At the DFT-HSE06 level, SrGaN (space group P4/nmm) (temperature: 100) shows a share of the heat-carrying phonons' scattering that is by four-phonon collisions at 100 K by the Boltzmann equation in HSE06 of 15.1 % and a free path beyond which half of the heat is carried at 100 K by the Boltzmann equation in HSE06 of 40.9 nm.